Simulation summary

* monoclinic ordered MgGeS<sub>1.5</sub>Te<sub>1.5</sub> (No. 8): r2SCAN meta-GGA mass density 4.304 g/cm3, average distance from each atom to its closest neighbor 2.487 Å, length of lattice vector a 17.93 Å, cell parameter along the b axis 3.828 Å, lattice parameter c 7.598 Å, ∠(a, c) of the conventional cell 95.55 degrees
* ordered Ta<sub>2</sub>Ge<sub>0.5</sub>Si<sub>0.5</sub>, film with its surfaces parallel to the (101) planes, thickness ≈ 8 Å, Pd substituted for the outermost Ge: HSE12s+SOC WF 4.3 eV
* SrMgCuF8 (Cm): mTASK largest on-site spin moment 0.738 Bohr magnetons
* Cu5Sn (Cmmm), (100) surface, 5.7 Å film: WC calculated E<sub>gap</sub> 0.0 eV [experimental value: bulk Cu5Sn (phase not stated): band gap = 0 eV (metallic, no gap)]
* Be3CuS4 (P-43m): GAM polycrystalline longitudinal sound velocity 6.407 km s⁻¹, transverse sound velocity v<sub>t</sub> of the polycrystalline aggregate 3.096 km s⁻¹, θ<sub>D</sub> from the mean sound velocity 412.6 K
* TaMoS4 (P-6m2), As substituting for S (next to 3 Mo), 1 in 16: r2SCAN+rVV10 (remark: doubtful: it includes the strain energy of another functional's geometry) energy of substitution 2.0 eV
* orthorhombic ordered Hg<sub>0.75</sub>Zn<sub>0.25</sub>S<sub>0.5</sub>Se<sub>0.5</sub> (No. 25), neutral vacancy on the Se sublattice (V<sub>Se</sub>), 32-atom simulation cell, with respect to the elemental phases: r2SCAN meta-GGA E<sub>f</sub> 1.5 eV
* tetragonal BaScSi (No. 129): WC D(E) averaged from about 0.2 eV below to about 0.2 eV above E<sub>F</sub> 1.024 states/eV per atom
* NiAs-type TiS, vanadium incorporated on the Ti sublattice, 1 out of 18: DFT-LDA D(E) averaged from about 0.4 eV below to about 0.4 eV above E<sub>F</sub> 0.661 states/eV per atom
* (0 1 0) orthorhombic CoPt<sub>5</sub> surface (No. 65), film 17.4 angstroms in thickness: r2SCAN+rVV10 WF 5.5 eV
* (1 1 0) monoclinic Mg<sub>2</sub>Y<sub>6</sub>C surface (No. 12), film 11.4 angstroms in thickness: r2SCAN meta-GGA (remark: doubtful: it includes the strain energy of another functional's geometry) surface energy γ 1.1 J/m^2
* (0 1 0) monoclinic ordered PbS<sub>0.75</sub>Se<sub>0.25</sub> surface (No. 11), film 10.5 angstroms in thickness: HISS+SOC calculated E<sub>gap</sub> 1.2 eV
* CdPo (F-43m), (110) surface, 11.8 Å film: HSE06 hybrid DFT conduction band minimum below the vacuum level 4.1 eV
* Zn2SnGeAs4 (I-4), (100) surface, 5.7 Å film: GGA-PBEsol E<sub>vac</sub> − E<sub>VBM</sub> 5.0 eV
* YAuAgAl (F-43m), (110) surface, 9.5 Å film: GGA-PBEsol WF 3.7 eV
* (1 1 0) cubic MnRhCoGa surface (No. 216), film 6.2 angstroms in thickness: r2SCAN meta-GGA (remark: doubtful) WF 4.6 eV
* gamma-Ge<sub>3</sub>N<sub>4</sub>, Ta incorporated on the Ge sublattice (Ta<sub>Ge</sub>) (4-fold site), 1 out of 12: DFT-LDA (remark: doubtful: it includes the strain energy of another functional's geometry) energy of substitution -0.8 eV
* triclinic Ga<sub>5</sub>AlP<sub>2</sub>Sb<sub>4</sub> (No. 1), neutral vacancy on the Ga sublattice (V<sub>Ga</sub>) (site 2 of 3), 24-atom supercell: HSE06 hybrid DFT calculated largest energy gap near the Fermi level 0.576 eV, calculated HOMO-LUMO energy gap ΔE<sub>HL</sub> 0.000 eV
* (0 1 0) orthorhombic CsVO<sub>3</sub> surface (No. 57), film 12.1 angstroms in thickness: HSEsol calculated E<sub>gap</sub> 4.5 eV [experimental value: bulk CsVO3 (Pbcm): optical gap = 3.4 eV (approximate absorption edge)]
* hexagonal Hf<sub>2</sub>PbC (No. 194), P incorporated on the C sublattice (P<sub>C</sub>), 1 out of 8: SevenNet-l3i5 (machine-learned potential) energy of substitution -0.2 eV
* (10-10) hexagonal Mg<sub>3</sub>La<sub>3</sub>IrPd<sub>2</sub> surface (No. 189), film 6.5 angstroms in thickness: r2SCAN meta-GGA (remark: doubtful: it includes the strain energy of another functional's geometry) surface energy γ 1.0 J/m^2
* tetragonal CaRhGeSi<sub>2</sub> (No. 107), neutral vacancy on the Ca sublattice (V<sub>Ca</sub>), 25-atom supercell: r2SCAN meta-GGA D(E) averaged from about 0.4 eV below to about 0.4 eV above E<sub>F</sub> 0.402 states/eV per atom
* trigonal In<sub>6</sub>P<sub>4</sub>AsSb (No. 156), neutral Sb-on-In antisite (Sb<sub>In</sub>) (site 5 of 6), 36-atom supercell: GGA-PBEsol calculated HOMO-LUMO energy gap ΔE<sub>HL</sub> 0.000 eV
* monoclinic Mg<sub>2</sub>HgO<sub>3</sub> (No. 12): r2SCAN+D3(BJ) atomic volume 11 Å3/atom